DFT results

HSE06 on r²SCAN+rVV10 geometries gives a SrO/BaO superlattice (rock salt, (001) orientation) (repeating sequence of 3 then 1 cation planes, unstressed cell) (remark: not checked against measurements) an energy relative to 0.75 rock-salt SrO + 0.25 rock-salt BaO of 58.9 meV per formula unit.